DFT results

polar orthorhombic (Pca21) Hf0.5Zr0.5O2 with La on 6.25% of the cation sites and compensating vacancies on 1.56% of the O sites, one Hf15Zr15La2O63 quasi-random supercell as a single-domain (001) film, equibiaxial strain of +2%, Voigt axes set with 1 on the long axis and 3 on the polarization vector counted from the fluorite structure; LDA (remark: not checked against measurements); elastic constant C11: 291 GPa; elastic constant C22: 350 GPa; elastic constant C33: 330 GPa; elastic constant C23: 112 GPa; elastic constant C13: 94 GPa; elastic constant C12: 100 GPa
6-atom copper cluster supported on fluorinated α-Al2O3(0001) at a bridging fluorine coverage of 15.3 nm⁻², lowest-energy structure found, unreacted with the surface; PBEsol (remark: the same calculation in r2SCAN+rVV10 missed its lab check); binding energy per atom against isolated adatoms (positive if bound): 2.14 eV; energy per atom relative to the bulk metal: 1.92 eV; binding energy per atom against free atoms (positive if bound): 2.15 eV; energy to split into adsorbed clusters of 4 and 2 atoms: 3.08 eV; energy to split into adsorbed clusters of 3 and 3 atoms: 4.19 eV
Al(Me-amd)I2/CoAl(110) (Al/Co termination), Me-amd: N,N'-dimethylacetamidinate; rev-vdW-DF2 (remark: an adsorbate has partly split); Al-C bond length within the adsorbate: 2.35 Å; C-C bond length within the adsorbate: 1.49 Å; Al-I bond length within the adsorbate: 3.10 Å
MoO2(C2H5)I adsorbed on Mo(110); rev-vdW-DF2; shortest bond from adsorbate Mo to surface Mo: 2.48 Å; shortest bond from adsorbate C to surface Mo: 2.60 Å; shortest bond from adsorbate I to surface Mo: 2.90 Å; shortest bond from adsorbate O to surface Mo: 2.09 Å; longest Mo-C bond length within the adsorbate: 2.53 Å; C-C bond length within the adsorbate: 1.52 Å
the gas-phase dissociation BOF → BF + O; r²SCAN-D4//ωB97X-D3(BJ) (remark: not checked against measurements); bond dissociation energy at 0 K: 7.61 eV
Be + Xe system (two neutral atoms in free space), most stable electronic state found, E = 0 for the dissociated atoms; scalar-relativistic PBE0 (remark: not checked against measurements); interaction energy (1.5 Å apart): 10.82 eV; interaction energy (1.6 Å apart): 7.819 eV; interaction energy (1.8 Å apart): 4.293 eV; interaction energy (2 Å apart): 2.519 eV; interaction energy (2.2 Å apart): 1.542 eV; interaction energy (2.4 Å apart): 0.957 eV
nitrogen substituting for oxygen in amorphous indium gallium zinc oxide (In:Ga:Zn = 1:4:1), on a host O site, original nearest neighbours Ga (1.81 Å), Ga (1.87 Å) and Zn (1.94 Å); HISS (remark: a learned potential made the glass; not checked against measurements, and a related check on crystals missed; a single hole may be bound too weakly; one site in one model); effective correlation energy U: 0.32 eV
initially bare InP(110) surface at HCl coverage of 8.2 nm⁻², 1.47 nm² supercell; r²SCAN+rVV10 (remark: a rebuilt layer, which a real surface needn't reach; from a provisional projection); mean H-P ICOHP (added H bonded to 1 P): -6.55 eV; mean H-P bond order ICOBI (added H bonded to 1 P): 0.96